According to r²SCAN+D3(BJ), Cd1 O4 Sn2 Zn1 [Imm2, #44] (under 3 GPa) (remark: doubtful) has an orientationally averaged effective hole mass (harmonic average) of 0.451 mₑ. According to DFT (PBEsol), Bi1 Fe1 O6 Pb1 Ti1 [Imm2, #44] (-1.5% (100) biaxial strain, out-of-plane dimension fixed) has an orientationally averaged effective hole mass (harmonic average) of 1.823 mₑ, a largest on-site spin moment of 3.856 μ_B, a strain-induced change in total energy of 4.613 meV/atom and an average in-plane stress (σ<sub>xx</sub> + σ<sub>yy</sub>)/2 (tensile > 0) of -3.429 GPa.